compound	space group	system	theory	remark	result
clean (-111)-oriented monoclinic HfO₂ surface	-	Hf atom (in Cl3Hf; bonded to 3 Cl, and to 2 O of the surface) of the adsorbed product of the step HfCl4 → HfCl3* + Cl*, at a coverage of 0.76/nm²	r2SCAN ΔSCF on r2SCAN+rVV10 geometries	its lab check passed, but had no case like this; the product may have lower forms; less sure for a transition metal in a compound	hafnium 4f7/2 core-electron binding energy shift (ΔCEBE) from the same level in the substrate 0.66 eV; initial-state contribution to the Hf 4f7/2 core-level shift relative to the substrate peak 0.55 eV; Hf 4f7/2 core-level shift from the substrate line (final-state part only) 0.11 eV
aqueous cleavage of the Al-O bond of [AlF2(H2O)3-OH2]⁺ by water	-	+3 explicit H2O, pure H2O, H2O exchange	ωB97M-V/SMD//B3LYP-D4	this method missed its lab check; ωB97M-V's barriers on metals are below measured ones	gas-phase electronic contribution to the activation free energy at 25 °C 44.9 kJ/mol; contribution of implicit solvation to the free energy of activation at 25 °C -8.3 kJ/mol; vibrational zero-point term in the activation Gibbs energy at T = 25 °C -3.2 kJ/mol; thermal enthalpy component of the free energy barrier at 25 °C 0.2 kJ/mol; -TΔS term in the Gibbs free energy barrier at 25 °C -1.5 kJ/mol
wurtzite Al₀.₆₇Sc₀.₃₃N containing 16.7 at.% yttrium relative to total cations	-	(0001) thin film under -1% biaxial strain, one quasirandom Al₂₄Sc₁₆Y₈N₄₈ supercell, monodomain state	PBEsol	not checked against measurements	second-order elastic constant C11 248 GPa; second-order elastic constant C12 150 GPa; second-order elastic constant C13 130 GPa; second-order elastic constant C33 161 GPa; second-order elastic constant C44 85 GPa
a-InGaZnO₄ model prepared by cooling at 3 K/ps	-	H atom (neighbours In at 1.75 Å (which has 5 O); nearest O at 2.41 and 2.73 Å) at an O vacancy holding one H (charge -1; as H on metal; the missing O was bonded to 2 In and 1 Ga; nearest metals Ga at 1.5 Å, In at 1.8 Å, In at 2.3 Å, Zn at 3.1 Å and Zn at 3.2 Å)	LAK on r2SCAN geometries	such values missed their lab check, which had only other elements; a learned potential made the glass; it may ionize in a larger cell; metals trap two of the electrons, and in HSE06 such forms are almost never as stable as charge +1	²H NMR quadrupolar coupling parameter C_Q 0.061 MHz; asymmetry parameter η of the electric field gradient tensor 0.08
amorphous SiBCN with 8 at.% H (Si₂₈B₂₄N₅₄C₈H₁₀ model)	-	one N2 molecule, at one cell's bottleneck, in a ring of 3 Si, 2 B, 1 C and 4 N atoms, centred 1.17 Å from the nearest atom of the undisturbed glass, closest contact N to N 2.26 Å	rev-vdW-DF2 on r2SCAN+rVV10 geometries	not checked against measurements; the glass is a bond-switching model; for the intact gas, which may also react with the glass; counted from a lower form of the glass	bottleneck energy of the easiest permeation path through the glass, relative to the permeant in vacuum 4.02 eV; diffusion activation energy E_D (maximum along the most favourable pathway through the glass, measured from the most stable site) 4.17 eV
CF3C(O)CC(O)CF2O adsorbed on Cu(111)	-	-	rev-vdW-DF2	-	net adsorbate charge (Bader partitioning of the electron density) -1.67 e; work function shift on adsorption at 1 adsorbate per 1.41 nm² 0.81 eV; highest-frequency harmonic mode of the adsorbate 1454 1/cm
a-InGaZnO (In:Ga:Zn = 3:1:2)	-	O atom (bonded to 1 In and 2 Zn; 2.72 Å from the defect) at interstitial H (charge -1; as H on metal; nearest metals Zn at 1.7 Å, In at 1.9 Å, Ga at 2.4 Å, Zn at 3.2 Å and In at 3.3 Å)	r2SCAN	such values missed their lab check; a learned potential made the glass; usually not the lowest form at this charge	¹⁷O C_Q 4.70 MHz; asymmetry parameter η of the electric field gradient tensor 0.45
initially clean Al(111) after adsorption of 1.2 N atoms per nm²	-	reaction 1/2 N2(g) → N(surface), surface area of 0.83 nm² per cell	r2SCAN+rVV10	this method missed its lab check; a rebuilt layer, which a real surface needn't reach	average reaction energy from zero to this coverage -1.41 eV
clean TiN(100)	-	reaction MoCl5 → MoCl4* + Cl* at a full inhibitor layer of butylphosphonic acid (bound by BuPO3H2 → PC4H10O3* + ½ H2; 5.6 per nm²), less one molecule per cell,, supercell area 1.78 nm², p_gas = 10 Pa	transition-state theory on optB88-vdW//r2SCAN+rVV10	not checked against measurements; an unconfirmed saddle; each molecule is taken to wait as the bound ion; the adsorbed precursor is ionized, so this holds only at about one per cell; with estimated vibrations	Arrhenius activation energy of the reaction from the adsorbed state at 400 °C 0.75 eV; base-10 logarithm of the unimolecular rate constant from the adsorbed state in s⁻¹ at 400 °C 5.2; log10 of the gross forward rate per site in s⁻¹ at 400 °C, not corrected for the reverse reaction 3.2
amorphous Si3N4 with 4.3 NH2 and 4.3 NH per nm²	-	Al atom (bonded to O and 2 C, and to N of the surface) of intact adsorbed AlMe2(OiPr), coverage 0.86 per nm²	r2SCAN on r2SCAN+rVV10 geometries	one small patch, and a learned potential made the glass; the surface is metastable, as it has a lower form	ground-state Bader charge of Al 2.36 e; Bader charge of Al with the core hole (hole charge included) 2.55 e; Bader electrons gained by the adsorbate upon core-hole creation (overestimates the charge transfer) 0.20
reaction Ni(iPr-amd)2(g) + 4 SiH3Cl(g) → NiSi2(s) + 2 CH3CH(CH3)NCCH2(g) + 2 SiCl2(g) + 2 CH3CN(g) + C2H2(g) + 10 H2(g)	-	iPr-amd: N,N'-diisopropylacetamidinate	r2SCAN+rVV10//rev-vdW-DF2	this method missed its lab check, putting depositions too far uphill	reaction energy from total electronic energies 11.42 eV; Gibbs reaction energy at 200 °C, all gases at 1 bar each 1.73 eV; Gibbs reaction energy at 300 °C, all gases at 1 bar each 0.04 eV; Gibbs reaction energy at 400 °C, all gases at 1 bar each -1.66 eV
amorphous In-Ga-Zn oxide (In:Ga:Zn = 1:3:6)	-	O atom (bonded to 1 In and 3 Zn; 3.49 Å from the defect) at an O vacancy (charge 0; the missing O was bonded to 2 Ga and 2 Zn; nearest metals Ga at 1.4 Å, Ga at 1.6 Å, Zn at 2.1 Å, Zn at 2.5 Å and Zn at 3.3 Å)	HSE06 on r2SCAN geometries	such values missed their lab check; a learned potential made the glass	¹⁷O C_Q 2.47 MHz
rhombohedral molybdenum disulfide	-	Sb_Mo defect, chemical potentials referenced to the elemental phases	rev-vdW-DF2 with HSE06 band edges	not checked against measurements	formation energy with the Fermi level at midgap 5.13 eV; defect charge state q (E_F at midgap) -1 e
freestanding ZrO₂ membrane with (100) faces and 7 cation layers, derived from the polar oIII polymorph (Pca2_1)	-	polar along c, both faces bare	r2SCAN on r2SCAN+rVV10 geometries	not checked against measurements	surface energy γ (mean of both faces) 1.51 J/m^2; E − E(bulk monoclinic P21/c) 396.1 meV per cation; ΔE_bulk of the parent phase relative to the m-phase (P21/c) 50.0 meV per cation; abs. face-to-face vacuum-level offset 0.01 eV
gas-phase reaction SbBr3 + H2O → SbBr2(OH) + HBr	-	-	ωB97M(2)//PBE0-D3(BJ)	not checked against measurements; the saddle lies below the separated products; the barrier from the reactants' complex may be much higher	ΔH‡ (298 K), one step, relative to separated reactants 49.2 kJ/mol
hydroxylated anatase TiO₂(001) with 4.7×10¹⁴ cm⁻² terminal OH groups	-	reaction O-H* + MoO2Cl2 → O-MoO2Cl* + HCl (first ligand exchange), A = 1.28 nm² per surface cell	ωB97M-V//r2SCAN+rVV10	not checked against measurements; a more strongly bound state lies off this path	adsorption energy before reaction (negative if bound) -0.88 eV
the second transition state in the aqueous oxidation of the Si-Si bond of SiH(OH)-SiH2 in the ring SiH(OH)(SiH2)4 (a cluster model of amorphous silicon) by H2O2	-	3 further explicit waters, etchant at 1 mol/L, multistep oxidation; at this point: Si-O forms, Si-Si breaks, O-O breaks and H transfer	B3LYP-D4/C-PCM	-	Si–Si distance to the leaving group 2.473 Å; imag. freq. (abs. value) 446 1/cm
rhodium	Fm-3m, cubic	free-standing 0.4 nm thick (110) film, 3 ML, T = 300 K, I ∥ [1-10], atomic-sphere projection	r2SCAN	magnetic here, unlike the bulk, perhaps spuriously; functionals differ widely on its moments	proportion of the total ballistic conductance G_bal in atomic plane 1, counting from the top 31.3 %; proportion of the total ballistic conductance G_bal in atomic plane 2, counting from the top 37.4 %
the reaction BH2OC(CH3)(CHC(CH3)(O))* → acac* + BH2* on Ru(10-15)	-	acac: acetylacetonate	r2SCAN+rVV10//rev-vdW-DF2	the same calculation in rev-vdW-DF2 missed its lab check	forward barrier E_a,fwd, referenced to the adsorbed reactant 0.68 eV; saddle-point energy with respect to the gaseous reactant -2.94 eV
the gas-phase reaction BMe2(OSiMe3) → BMe2 + OSiMe3	-	-	PBE0-D3(BJ)	not checked against measurements	BDE_298 601.8 kJ/mol; entropy of reaction at 298 K and 1 bar 186 J/(mol K)
the reaction OSiO* → SiO* + O* on Si-terminated TaSi2(10-12)	-	-	harmonic transition-state theory on RPBE//rev-vdW-DF2	the surface itself rearranges	base-10 logarithm of the per-site reverse rate constant in s⁻¹ at 300 °C and unit coverages 6.2
amorphous SiO2 with 4.1 Si-CH3 per nm²	-	recoil ejection of CH3 from the surface, kick along the outward normal to the group CH3 as a whole, which has 1 C-Si bond to the surface and whose C lies 0.82 Å below the highest atom, 1.45 nm² cell at 0 K, one trajectory after a recoil of 4.993 eV	r2SCAN molecular dynamics	a learned potential made the glass	largest slab-atom displacement at the moment the ejected CH₃ comes clear 0.42 Å
amorphous InGaO_x (In/Ga = 1/2)	-	In atom (neighbours O at 2.03, 2.06, 2.10 and 2.16 Å; nearest metal Ga at 3.19 Å; 4.99 Å from the defect) at an O vacancy (charge +1; the missing O was bonded to 1 In and 2 Ga; nearest metals In at 1.9 Å, Ga at 1.9 Å, Ga at 2.3 Å, Ga at 3.1 Å and Ga at 3.7 Å)	r2SCAN	not checked against measurements; a learned potential made the glass; this method's Ga and In couplings were 30 to 70% too small in two measured radicals; the isotropic part lacks core polarization; this form is never the stable one in HSE06	isotropic hyperfine interaction with the indium-115 nucleus 113 MHz; principal hyperfine parameter A_ii of ¹¹⁵In (smallest in magnitude) 109 MHz; second-strongest principal hyperfine coupling to the indium-115 nucleus 109 MHz; ¹¹⁵In hyperfine interaction along the principal axis of strongest coupling 122 MHz
interstitial B at the (114)[1-10] symmetric tilt grain boundary in C11b MoSi2	-	one solute atom per 0.81 nm²	r2SCAN	not checked against measurements; the host has moments that may be an artifact; the fracture surfaces are metastable	Rice-Wang ΔW_sep per solute, most favorable free-surface site on either side of the fracture (< 0 embrittling) -0.81 eV; W_sep(segregated) − W_sep(clean), solute at the lowest-energy site on either fracture surface -0.16 J/m^2; free-surface segregation energy ΔE_seg^FS in MoSi₂, relative to the solute on an interstitial bulk site, for the most stable site on either fracture surface (negative = segregation favored) -2.55 eV